Calculated properties

| Formula | Space group | System | Method | Remark | Work function [eV] | experiment |
|---|---|---|---|---|---|---|
| CuS2 | Pnnm | (100) surface, 7.1 Å film | GGA-PBE | - | 5.12 | - |
| Hf2Ti2CN3 (11-20) | R-3m, no. 166 | film thickness 7.8 Å | optB88-vdW | - | 3.61 | - |
| IrCoSi2 (100) | P2_1, no. 4 | film thickness 9.1 Å | vdW-DF | - | 4.72 | - |
| hexagonal close-packed Al (10-11) | - | film thickness 10.9 Å | GGA-PBE | - | 3.86 | Al (Fm-3m): work function = 4.1 eV (gate electrode metal) |
| Pd2Ni5 (100) | C2/m, no. 12 | film thickness 8.0 Å | GGA-PBEsol | - | 4.75 | - |
| orthorhombic PtGe (100) | - | film thickness 11.5 Å | r2SCAN+rVV10 | - | 4.99 | - |
| Co | - | slab cut parallel to the (0001) plane, t ≈ 10 Å, outermost Co atoms replaced with Cu | LDA | - | 5.18 | - |
| CoGe | Pm-3m | (110) surface, 6.1 Å film | AM05 | - | 4.54 | - |
| NiAs2 | - | slab cut parallel to the (111) plane, t ≈ 10 Å, outermost As atoms replaced with Sb | LDA | - | 4.55 | - |
| ordered Mo0.5W0.5N (11-20) | P-6m2, no. 187 | film thickness 5.7 Å | r²SCAN | - | 4.52 | - |
| LiIr3 (100) | Imm2, no. 44 | film thickness 6.7 Å | GGA-PBEsol | - | 4.48 | - |
| La2PI2 | P-3m1, no. 164 | two-dimensional structure, 2L | PBE+D3 | - | 4.30 | - |
| MoGeSi (110) | I4mm, no. 107 | film thickness 11.5 Å | r²SCAN | - | 4.17 | - |
| Si3CGe2 | P3m1 | (11-20) surface, 5.4 Å film | LDA | - | 5.03 | - |
| ZnNiTe2 | P-3m1 | (10-10) surface, 7.3 Å film | GGA-PBEsol | - | 4.73 | - |
| B31 MnP (001) | - | film thickness 8.8 Å | GGA-PBE | - | 4.94 | - |
| ordered CoGe0.5Si0.5 (100) | P2_1, no. 4 | film thickness 4.5 Å | GGA-PBEsol | - | 4.62 | - |
| Mn3Ir (0001) | P6_3/mmc, no. 194 | film thickness 8.0 Å | LDA | doubtful | 5.01 | - |
| CoPtNi (010) | Imm2, no. 44 | film thickness 5.4 Å | vdW-DF-cx | doubtful | 4.83 | - |
| HgGeSe2 (100) | Pmn2_1, no. 31 | film thickness 5.9 Å | GGA-PBE | - | 5.36 | - |
| ThS (110) | Fm-3m, no. 225 | film thickness 4.0 Å | r²SCAN | - | 3.00 | ThS (Fm-3m): work function = 3.4 eV (Richardson value, A = 100 A/cm2K2, thermionic emission) |
| LaSbTe | P4/nmm | (100) surface, 6.6 Å film | GGA-PBE | - | 4.27 | - |
| ordered NiGe0.5Si0.5 (010) | P2_1/m, no. 11 | film thickness 8.4 Å | LDA | - | 4.72 | - |
| TaWMo | - | slab cut parallel to the (010) plane, slab thickness of about 14 Å, indexed in the ordered cell, Mo atoms nearest the surface replaced with Ti | GGA-PBE | - | 4.64 | - |